Calculated properties

Formula	Space group	System	Functional	Remark	Result
orthorhombic Mg₃MoN₄	Pmn2₁	H interstitial (Hᵢ)	DD-RSH-CAM	-	transition level above valence band (+1/0) 3.48 eV; transition level below conduction band (+1/0) 1.63 eV; transition level above valence band (0/-1) 3.64 eV; transition level below conduction band (0/-1) 1.47 eV
monoclinic HgC₄N₃H₅Cl₂	P2₁/m	(011)-oriented surface, outermost layer H (out of NH₂), subsurface H (out of HCl₂), 2 C (out of C₃N), CNH (out of HgC₂N₂H₂), CN (out of C₃N), Cl (out of HCl₂), NH (out of NH₂) and H and, on the other side, outermost layer H (out of NH₂), subsurface HCl (out of HCl₂), 2 C (out of C₃N), HgCNH (out of HgC₂N₂H₂), CN (out of C₃N), 2 Cl (out of HCl₂), NH (out of NH₂) and H	r2SCAN+rVV10	-	mean surface energy 0.24 J/m²; mean tensile surface stress averaged over directions -0.1 N/m
wakefieldite (YVO₄)	-	Si substitutional on vanadium (Si_V)	hybrid DFT (HSE06)	further charges may be stable	transition level above valence band (0/-1) 0.99 eV; transition level below conduction band (0/-1) 3.58 eV
orthorhombic PtP₂O₆	Pmna	Pt vacancy (V_Pt), optimal growth conditions for forming the defect	r2SCAN with HSE06 band edges	further charges may be stable	formation energy with Fermi level in mid gap 0.64 eV